Computed values

| compound | symmetry | case | method | remark | result |
|---|---|---|---|---|---|
| gaseous AlCl2(NHtBu) | - | name: (tert-butylamido)dichloroaluminium | PBE0-D3(BJ)//ωB97X-D3(BJ) | not checked against measurements | AIE 8.45 eV; adiabatic electron affinity 0.80 eV; anion vertical electron detachment energy (VEDE) 2.07 eV |
| β-Ga₂O₃ film (C2/m phase, (100) orientation, free-standing, 6 cation layers) | - | 2×1 slab supercell, top and bottom each binding 1 H₂O per 35 Å² cell, (hkl) in the 12.2 × 3.0 × 5.8 Å setting | one-shot HSE06 on r2SCAN+rVV10 orbitals and geometries | the same calculation in r2SCAN+rVV10 missed its lab check | surface energy σ (mean of both faces, relative to the crystal and free H2O at 0 K) 0.32 J m⁻²; E_ads per H₂O on the clean slab (negative if exothermic) -0.490 eV |
| the reaction CH3C(CH2)N* → CH3C(CH)N* + H* on Mo(111) | - | - | r2SCAN+rVV10//rev-vdW-DF2 | the same calculation in rev-vdW-DF2 missed its lab check | activation energy (Ea) relative to the adsorbed reactant state 0.28 eV |
| hydrogenated amorphous silicon carbide (a-SiC:H, 42 at.% H, Si₄₀C₄₄H₆₀ cell) | - | one NH3 molecule, at one cell's bottleneck, in a ring of 9 Si and 9 C atoms, centred 1.17 Å from the nearest atom of the undisturbed glass, closest contact H to H 1.51 Å, at the transition state | r2SCAN+rVV10 | the glass is a bond-switching model; a lower path may be missing | 7th highest harmonic frequency of the guest (host atoms fixed) 570 cm^-1; 8th highest harmonic frequency of the guest (host atoms fixed) 530 cm^-1; 9th highest harmonic frequency of the guest (host atoms fixed) 340 cm^-1; 10th highest harmonic frequency of the guest (host atoms fixed) 300 cm^-1; 11th highest harmonic frequency of the guest (host atoms fixed) 270 cm^-1 |
| near-interface oxygen vacancy in a-HfO₂/a-InGaZnO₄ | - | interface 1, depth 5.1 Å into a-InGaZnO₄, CN(Ga) = 2, CN(In) = 1, CN(Zn) = 1 | HISS | one site in one model; shallow levels aren't counted; the defect moves or rebonds away from this site; a lower structure may be missing | stable charge q between the valence and conduction band edges of a-InGaZnO₄ 2 e |
| H-saturated Si(100)-2×1 (two H per dimer, one on each Si) | - | band of the C-C stretch of CH3 bonded to C (mixed with the wag of CH2 bonded to C and Si; one mode per cell) at the reacting site after the step Si-H* + Si(nPr)(OMe)3 → Si-Si(nPr)(OMe)2* + MeOH, cell covering 1.2 square nanometres | rev-vdW-DF2 | the product may have lower forms | harmonic normal-mode frequency 1023 cm^-1 |
| amorphous Al₂O₃ surface with an OH density of 7.2 nm⁻² | - | reaction O-H* + Mo(NtBu)2(NMe2)2 → O-Mo(NtBu)2(NMe2)* + HNMe2 (Mo(NtBu)2(NMe2)2 = bis(tert-butylimido)bis(dimethylamido)molybdenum) at a full inhibitor layer of (dimethylamino)trimethylsilane (bound by SiMe3(NMe2) + H* → SiC3H9* + C2H7N; 2.7 per nm²), cell footprint 1.11 nm² | HSE06-D3(BJ)//r2SCAN+rVV10 | not checked against measurements; one patch of a glass that a learned potential made; the slab has a lower form | transition-state level, with the zero of energy at the separated reactants 2.16 eV; inhibitor-induced shift in transition-state energy (inhibited minus uninhibited surface, each at its best site) 3.36 eV; reaction energy to the adsorbed products, relative to the separated reactants 1.55 eV; ΔEr for non-interacting reactants going to non-interacting products 0.82 eV |
| amorphous In-Ga-O with In:Ga = 1:1 | - | Ga atom (bonded to 4 O; 3.73 Å from the defect) at interstitial H (charge -1; as H on metal; nearest metals Ga at 1.6 Å, In at 1.8 Å, Ga at 3.3 Å, In at 3.3 Å and In at 3.5 Å) | HSE06 on r2SCAN geometries | such values missed their lab check; a learned potential made the glass; usually not the lowest form at this charge; includes a lasting rearrangement of the glass | quadrupole interaction constant C_Q of the ⁷¹Ga nucleus -14.0 MHz |
| aqueous cleavage of the Si-O bond of Si(OH)2-O in the ring Si(OH)2O(Si(OH)2O)3 (a cluster model of SiO2) by water | - | 3 additional explicit water molecules, pure water, associative mechanism | LC-ωPBE-D3(BJ)/SMD//B3LYP-D4 | this method missed its lab check | G_rel of the product complex (25 °C, reference: infinitely separated reactants) 6.3 kJ mol⁻¹ |
| Mn substituting for Cu at the (211) twin boundary in θ-CuAl2 | - | solute coverage 2.71 atoms/nm² | r2SCAN + Landauer transport | this method missed its lab check on pure metals' clean boundaries; may include another fault beside the boundary; what a magnetic solute adds depends strongly on the functional; the functionals differ on the solute's moment; may not be converged | excess specific resistance relative to the clean boundary 0.173 fΩ m²; resistance–area product (RA) 1.09 fΩ m²; 1 − T̄ (T̄ = mean electron transmission probability) 50.8 %; areal Landauer conductance 0.4679 ×10¹⁵ S/m² |
| monoclinic HfO2 | P21/c | Fe on Hf's site, charge 0, spin 2, about C1 symmetry, nucleus: O with 1 Fe at 1.89 Å and 2 Hf at 2.08 to 2.09 Å, 1.89 Å from the atom with the most spin | DFT-HSE06 | the ground state is unsure | local p-channel spin population (PAW-sphere projection) -0.062 electrons |
| gas-phase reaction Si(SiH3)Cl3 → SiCl3 + SiH3 | - | - | PBE0-D3(BJ) | - | reaction enthalpy for bond cleavage at 298 K 312.6 kJ mol⁻¹; ΔrS(298 K, 1 bar) 164 J/(mol K) |
| wurtzite Al0.67Sc0.33N with Be on 4.17% of the cation sites and O on 4.17% of the anion sites | - | stress-free, one quasi-random Al30Sc16Be2N46O2 cell | DFT-r2SCAN | not checked against measurements | unit-cell parameter a 3.265 Å; lattice parameter c 4.984 Å |
| OH-terminated amorphous InGaZnO₄ (6.9 OH nm⁻²) | - | reacted Ta(NMe2)5 (turned into C10H31N5Ta (with H from the slab, on Ga and O)), adsorbed at a surface density of 0.86 × 10¹⁴ per cm² | r2SCAN on r2SCAN+rVV10 geometries | one small patch, and a learned potential made the glass; the surface is metastable, as it has a lower form; other products may be lower | vacuum level with the adsorbate relative to that of the adsorbate-free surface -0.83 eV |
| otherwise H-saturated Ge(110) surface | - | band of the torsion of SiH bonded to Ge (mixed with the bend of H bonded to Ge and Si; one mode per cell) at the reacting site after the step SiH3* → SiH* + H2(g) (at two bonded surface atoms (Ge-SiH3 and Ge-H)), cell covering 1.4 square nanometres | rev-vdW-DF2 | the product may have lower forms | harmonic normal-mode frequency 419 cm^-1 |
| α-quartz SiO₂ | - | pair made of a hydrogen interstitial defect and an oxygen self-interstitial, charge 0, spin 1/2, about C1 symmetry, nucleus: O with 2 Si at 1.64 to 1.68 Å, 2.08 Å from the atom with the most spin | r2SCAN on HSE06 geometries | in a test radical the isotropic part was over 25% off the all-electron value | ¹⁷O isotropic hyperfine coupling constant -41.0 MHz; A_dip(¹⁷O) (A∥ = A_iso + 2A_dip) -46.2 MHz |